Computed values

SiFCH3(ads) → SiCH3(ads) + F(ads) on tetragonal MoSi2(110) (Mo/Si termination) by rev-vdW-DF2 => Si-F distance in the transition state (breaking bond) 2.31 Å, magnitude of the transition state's imaginary frequency (rigid slab) 174 cm-1, net Bader charge on the adsorbate in the transition state -0.62 e, zero-point correction to the forward barrier -0.01 eV